Calculated properties

- InGaZnO4 (amorphous, quench rate = 3 K/ps), Ga atom (bonded to 4 O; to 5 O without the defect; 2.31 Å from the defect) at interstitial H (charge -1; as a hydroxyl; nearest metals Ga at 2.3 Å, Zn at 2.5 Å, Zn at 2.6 Å, In at 3.0 Å and Zn at 3.1 Å): DFT (r2SCAN) (remark: not checked against measurements; a learned potential made the glass; it may ionize in a larger cell; metals trap two of the electrons, and in HSE06 such forms are almost never as stable as charge +1; without the cell's charged background, about 0.2 eV higher per unit of positive charge; with the core hole its sign may differ) initial-state ΔBE(Ga 1s) vs. the Ga mean in the defect-free film -0.07 eV, initial-state Ga 1s core-level binding energy shift relative to the same atom in the defect-free structure 0.53 eV